According to r2SCAN, FeNiF6 [R-3] has a volume of 12 Å³ per atom.
At the MACE-MPA-0 (machine-learned potential) level, YSc$_{2}$In$_{2}$N$_{5}$ [R3m] (under uniaxial strain of +1% in the [0001] direction) shows a volume of 13 Å³ per atom.
At the PBEsol level, CrInO$_{4}$ [P$\bar{3}$m1] shows a volume of 16 Å³ per atom.
According to PET-OMat-S (machine-learned potential), In$_{6}$AlN$_{7}$ [I4/mmm] has a volume of 13 Å³ per atom.
According to r2SCAN, La$_{2}$Ir$_{4}$GePb$_{3}$ [P$\bar{4}$m2] has a volume of 22 Å³ per atom.
According to PET-MAD-S 1.6+D3(BJ) (machine-learned potential), beryllium monoxide [P4$_{2}$/mnm] (ε$_{biax}$ = +2% in the (100) plane) has an energy relative to the unstrained cell of 7.426 meV/atom and a mean in-plane stress, positive in tension of 8.386 GPa.
According to HSE06, ordered Cu$_{2}$In$_{0.5}$Al$_{0.5}$ [C2/m] has a volume of 14 Å³ per atom.
According to PET-OMat-S (machine-learned potential), In4Ga3AlAs8 [P-4m2] has a lowest optical phonon at the zone centre (negative if imaginary) of 33.49 cm⁻¹.
According to LAK, Bi$_{2}$AlS$_{4}$Cl [C2/m] (remark: doubtful: it includes the strain energy of another functional's geometry) has a formation energy of -0.8 eV per atom.
At the PBEsol level, rhombohedral LaAlO3 [R-3c] (+2.4% shear strain between [1-100] and [11-20]) shows an energy relative to the unstrained cell of 1.704 meV/atom and a shear stress of 2.527 GPa.
According to r2SCAN+D3(BJ), SbTeSe$_{4}$ [C2/c] (ε$_{biax}$ = +0.75% in the (001) plane) has a longest distance from Te to its first shell of neighbours of 2.824 Å and a strain normal to the (001) plane of -0.743 %.
According to HSE06, ordered MnClBr$_{0.5}$I$_{0.5}$ [Cm] (two-up, one-down spin sequence) has a calculated band gap of 3.3 eV.
According to PBEsol, TiMnO$_{4}$ [P2$_{1}$/c] (ε$_{biax}$ = -2% in the (001) plane) has a magnetic moment of 0.0 μB per atom.
According to PBEsol, Mn$_{2}$NiSn [P4/mmm] has a formation energy of 0.0 eV per atom.
At the HSE06 level, Ag4InGaAl2S8 [Amm2] shows a formation energy of -0.7 eV per atom.
According to HSE06, NaCaScF$_{6}$ [P3] has a calculated smallest direct gap of 8.836 eV.
At the r2SCAN level, Sr$_{2}$HfAsO$_{6}$ [P2$_{1}$/c] shows a mean distance from the As site to its 6 nearest neighbours of 1.992 Å.
At the PBEsol level, Ce$_{2}$CuRuSi$_{2}$ [P$\bar{4}$m2] (ε$_{biax}$ = +1.5% in the (001) plane) shows a lattice constant a of 4.117 Å, a lattice constant c of 6.648 Å, a density of 7.382 g/cm³, a mean distance to the nearest neighbour of 2.643 Å, a shortest distance from Si to its first shell of neighbours of 2.447 Å and a longest distance from Si to its first shell of neighbours of 2.447 Å.
According to evGW0@PBEsol, a 2D sheet of Ge$_{2}$Bi$_{2}$Se$_{5}$ has a calculated smallest direct gap of 1.041 eV.
According to PBEsol, Au2CuSbO4 [P1] (remark: doubtful) has a lattice constant c of 5.664 Å.
According to PBEsol, Sc$_{2}$O [P$\bar{3}$m1] has a formation energy of -2.1 eV per atom.
According to HSE06+D3(BJ), C$_{6}$H$_{8}$N$_{8}$S$_{8}$ [C2/m] (at 3 gigapascals) has a volume of 12 Å³ per atom.
At the HSE06+D3 level, Al$_{2}$SeSCl$_{2}$ [Pm] (under uniaxial strain of -2.4% in the [010] direction) shows a calculated band gap of 4.6 eV.
At the HSE06 level, Si$_{2}$CN$_{4}$ [Aea2] shows a volume of 13 Å³ per atom.
At the PBEsol level, BaSiCl$_{6}$ [Fm$\bar{3}$m] shows a bulk modulus of 24 GPa.
At the N12 level, orthorhombic antiperovskite Ca$_{3}$SiO [Pnma] (ε$_{biax}$ = +1% in the (010) plane) (remark: doubtful) shows an energy relative to the unstrained cell of 1.521 meV/atom and a mean in-plane stress, positive in tension of 1.473 GPa.
According to SevenNet-0 (machine-learned potential), Zr2CoSi3 [P63/mmc] has a volume of 14 Å³ per atom.
According to PBEsol, TiFeNi$_{2}$ [I4/mmm] (remark: without LO-TO splitting) has a highest zone-center phonon of 289 cm⁻¹.
According to WC, IrMn [P4/mmm] has a density of states within about 0.4 eV of the Fermi level of 0.972 states/eV per atom and a largest spin moment on one atom of 1.953 μB.
According to r2SCAN, ordered Pb$_{2}$SnSe$_{2.5}$Te$_{0.5}$ [P3m1] has a volume of 30 Å³ per atom.
According to PBEsol, Pu$_{2}$Rh$_{2}$In [P4/mbm] (under uniaxial strain of +0.8% in the [100] direction) has a lattice constant c of 3.655 Å, a density of 13.30 g/cm³, a mean distance to the nearest neighbour of 2.781 Å, a shortest distance from Pu to its first shell of neighbours of 2.758 Å, a longest distance from Pu to its first shell of neighbours of 2.925 Å and a mean transverse strain of -0.321 %.
At the PBE0 level, K2Se5 [C2/m] shows a calculated band gap of 2.2 eV.